Calculated properties

Compound	Case	Functional	Remark	Trap charge state in equilibrium with EF at Ev of 4H-SiC [e]	Equilibrium defect charge with EF aligned to the bottom of the conduction band of 4H-SiC [e]
C on Si's site with added H near the interface of SiO2 on the polar faces of 4H-SiC	5.8 Å into the 4H-SiC from interface 1, the Si face, (0001), of 4H-SiC against SiO2	HSE	one site in one model; shallow levels aren't counted; the passivant doesn't stay bonded at the defect	1	-1